Formula & Symmetry & Case & Method & Result \\
\hline
NiSnO3 & R3c & - & r2SCAN+U & magnetic moment per atom 0.0 Bohr magnetons per atom \\
Cd5SeS4 (01-120) surface & R3m, No. 160 & - & r2SCAN+rVV10 & CBM depth below vacuum (semi-local functional) 4.73 eV; ionization potential (semilocal DFT) 5.94 eV \\
V4AgO10 & Cm, No. 8 & start: r²SCAN & G0W0 from r2SCAN & quasiparticle renormalization factor Z at E_F from G₀W₀ on top of r²SCAN 0.52; Fermi-level band narrowing in r2SCAN-based single-shot GW -8 %; r2SCAN+G0W0 occupied QP bandwidth 0.51 eV \\
Ag2BaSb2 & P4/nmm, No. 129 & - & r2SCAN+rVV10 & elastic shear modulus 21 GPa; Young's modulus (Y) 56 GPa \\
Nb5Ta4Ti2 (102) surface & P-1, No. 2 & - & r2SCAN & workfunction 4.6 eV \\
Pd8Pb & I4/mmm & - & r2SCAN & bulk modulus 168 GPa \\
ZnNi15Si24 (0001) surface & P3m1, No. 156 & spin-unpolarized & r2SCAN & specific surface energy 1.6 J/m² \\
BiGeTe3 & P-31m, No. 162 & - & the RPA on parting layers (on PBEsol's orbitals, with r2SCAN+D4's spacing and relaxation) & exfoliation energy in the random phase approximation 16.5 meV/Å^2 \\
SrO3 & Aea2 & - & r2SCAN & ρ 3.95 g/cm3; decomposition energy (negative if stable) 71 meV per atom; atomization energy per atom 4.09 eV atom⁻¹ \\
Ba2Ta6O21Te2 & C2/m, No. 12 & - & r2SCAN & magnetic moment per atom 0.0 Bohr magnetons per atom \\
Mo5W5Ta2 & C2/m, No. 12 & - & r2SCAN & elastic shear modulus 133 GPa; Young's modulus (Y) 345 GPa \\
AlCu3Se4 (112) surface & I-42m, No. 121 & - & r2SCAN & specific surface energy 0.5 J/m² \\
MnSi17N24 & Pm, No. 6 & - & r2SCAN & magnetic moment per atom 0.0 Bohr magnetons per atom \\
Ni5Si2 (312) surface & P4/mmm, No. 123 & spin-unpolarized & r2SCAN & workfunction 4.7 eV \\
Cs2SiCl6 & Fm-3m, No. 225 & - & HSE06 & calculated minimum direct band gap 4.61 eV; calculated band gap with SOC 4.59 eV \\
Zn2TeS (102) surface & I-42d, No. 122 & - & r2SCAN & r2SCAN E_ads(H2, molecular) -0.05 eV \\